Computed values

ilmenite-type sodium bismuthate
functional: BLYP
ΔH_f: -1.17 eV atom⁻¹